SrAgBi (10-13) surface (space group P63/mmc) by r2SCAN+rVV10 => surface formation energy 0.78 J m⁻²
Cu2Si (30-32) surface (space group P-62m) by DFT-r2SCAN => surface formation energy 0.90 J m⁻²
Ca2Pd4Ga3 (131) surface (space group Cmce) by DFT-r2SCAN => surface formation energy 1.10 J m⁻²
BaCo2P2 (001) surface (space group I4/mmm) by DFT-r2SCAN => surface formation energy 0.79 J m⁻²
ordered Mg0.25Hg0.5Cd0.25Te (001) surface (space group I-42m) by r2SCAN+rVV10 => surface formation energy 0.23 J m⁻²
ScZr2Si2 (space group P4/mbm), (301) surface by r2SCAN+rVV10 => surface formation energy 2.13 J m⁻²
Al31Si (space group Pm-3m), (111) surface by DFT-r2SCAN => surface formation energy 0.91 J m⁻²
SrCoRuO5 (space group C2/c), (110) surface by DFT-r2SCAN => surface formation energy 0.95 J m⁻²
beta-LuBO3 (10-14) surface by DFT-r2SCAN => surface formation energy 0.99 J m⁻²
HgIn2S4 (space group Fd-3m), (100) surface by DFT-r2SCAN (remark: may be polar) => surface formation energy 0.51 J m⁻²
LiAu3Ga3 (3-1-21) surface (space group R-3) by DFT-r2SCAN => surface formation energy 0.80 J m⁻²
Rh4Be3Si (space group I4/mmm), (116) surface by DFT-r2SCAN => surface formation energy 2.60 J m⁻²